Crystal  Symmetry  Case  Theory  Remark  Result  lab value
MnAu2Al  Fm-3m  (110) surface, 6.8 Å film  LDA  -  WF 4.80 eV  -
selenium monosulfide  P2  neutral oxygen at an interstitial site (Oᵢ), supercell of 24 atoms  HSE06@PBE  -  computed max. energy gap near EF 1.498 eV; computed HOMO-LUMO energy gap ΔEHL 1.498 eV  -
Sb₃ScSe₂Te₄  Pm  atomically thin sheet, thickness 1 layer  rev-vdW-DF2  -  hole eff. mass (directional harmonic avg.) 0.863 mₑ  -
Ge5C  P3m1  (11-20) surface, 7.5 Å film  r2SCAN  -  mean nearest-neighbor separation 2.203 Å; vertical distance between the film's topmost and bottommost nuclei 6.824 Å; minimum nearest-neighbour distance 1.891 Å  -
(0001) hexagonal gadolinium(III) oxide surface  P3̄m1  film thickness 5.8 Å  PBEsol  -  ionisation energy 5.86 eV  -
ordered Hg₀.₂₅Zn₀.₇₅Te₀.₅Se₀.₅  Cm  -  PET-MAD-S 1.6 (machine-learned potential)  -  polycrystalline shear modulus in the Voigt-Reuss-Hill approximation 20.96 GPa; Young's modulus (Voigt–Reuss–Hill average) 55.06 GPa; highest phonon frequency at q = 0 for the cell used in the calculation 194.6 cm-1; HgZn₃Se₄–HgZn₃Te₄ mixing energy (Cm endmembers as reference) 26.17 meV/atom; Poisson's ratio from the Hill-averaged bulk and shear moduli 0.314; polycrystalline longitudinal sound velocity 3.534 km/s  -
ordered SrNiSi₀.₅Ge₀.₅  Pmm2  -  PBE  -  density of electronic states g(E) within roughly 0.4 eV on either side of the Fermi level 0.800 states/eV per atom  -
Cd₃MgO₆Zn₂  C2  -  PBE  -  hole eff. mass (directional harmonic avg.) 0.220 mₑ; MgZn₅O₆–MgCd₅O₆ mixing energy (C2 endmembers as reference) 18.82 meV/atom  -
GeSi3C4  P-43m  -  HSE06  -  computed Eg 2.44 eV  -
(101) copper(II) oxide surface  P4₂/mmc  film thickness 12.6 Å  PBEsol  -  density of electronic states g(E) within roughly 0.2 eV on either side of the Fermi level 0.590 states/eV per atom  -
Ag₉In₂Sn  P2/m  magnesium replacing silver (Mg_Ag) (site 4 of 4), 1 out of 18  r2SCAN  -  density of electronic states g(E) within roughly 0.4 eV on either side of the Fermi level 0.286 states/eV per atom  -
(0001) hcp ruthenium metal surface  P6₃/mmc  film thickness 4.3 Å  PBEsol  -  WF 5.13 eV  work function = 5.4 eV (hcp, single crystal, (0001) face)
O₄SeTeY₄  Cmmm  -  PBEsol  -  average distance from Se to its 22 nearest neighbors 3.594 Å  -
MnP-type palladium monosilicide  -  -  r2SCAN  -  density of electronic states g(E) within roughly 0.4 eV on either side of the Fermi level 0.263 states/eV per atom  -
InGaAsSb  R3m  Zn substituting for Ga, under +1.5% of biaxial strain in the (0001) plane (on the ordered crystal's own axes), 14.3% Zn  LDA  -  density of electronic states g(E) within roughly 0.4 eV on either side of the Fermi level 0.156 states/eV per atom  -
(112̄0) ordered Ga₀.₅Al₀.₅N surface  R3m  film thickness 6.3 Å  HSE06  -  ionisation energy 6.39 eV  -
delta-molybdenum mononitride  P6₃mc  neutral nitrogen vacancy (V_N) (site 2 of 2), supercell of 32 atoms  PBEsol  -  mean outward displacement of first-shell atoms from the defect site 0.030 Å; max. displacement of host atoms 0.102 Å  -
(100) SnTeZr surface  P4/nmm  film thickness 10.3 Å  PBEsol  -  density of electronic states g(E) within roughly 0.2 eV on either side of the Fermi level 0.450 states/eV per atom  -
Pb₅S₄Se₂Sn  Cmmm  -  MACE-MPA-0 (machine-learned potential)  -  incompressibility 48 GPa  -
PdPtS₂Se₂  Pc  atomically thin sheet, thickness 1 layer  LDA  doubtful: it includes the strain energy of another functional's geometry  ΔEf -0.23 eV atom⁻¹  -
CHf₂N₃Nb₂  Pm  oxygen replacing nitrogen (O_N) (site 1 of 3), (001) biaxial strain ε = -0.75% ({0001} in hexagonal indices), 8.33% O substitution  PBEsol  -  unit-cell parameter a 5.434 Å; unit-cell edge length b 3.126 Å; c lattice constant 5.510 Å; doped-site bond distance d_avg, averaged over the 6 nearest neighbours 2.330 Å; volumetric strain based on volume per atom 0.170 %  -
ordered Hf₀.₁₂₅Zr₀.₈₇₅N  C2/m  -  r2SCAN  -  average distance from N to its 6 nearest neighbors 2.290 Å  -
(001) calcium diiodide surface  Pnnm  film thickness 9.1 Å  HSE06@PBE  -  ionisation energy 6.87 eV  -
ordered AlAs₀.₅P₀.₅  P4̄m2  neutral arsenic vacancy (V_As), supercell of 32 atoms  vdW-DF-cx  -  computed max. energy gap near EF 0.384 eV; computed HOMO-LUMO energy gap ΔEHL 0.000 eV  -